{"compound": "Sn₃MoTe₈", "space_group": "P3m1", "method": "rev-vdW-DF2", "energy of formation [eV per atom]": -0.03}
{"compound": "In₈CoY₂", "space_group": "P4/mmm", "method": "DFT-r2SCAN", "energy of formation [eV per atom]": -0.39}
{"compound": "Mo₃C", "space_group": "Pnma", "method": "DFT-r2SCAN", "density of states within about 0.4 eV of the Fermi level [states/eV per atom]": 0.541}
{"compound": "AgPd₂Sb", "space_group": "P4/mmm", "method": "DFT-PBEsol", "calculated band gap [eV]": 0.00}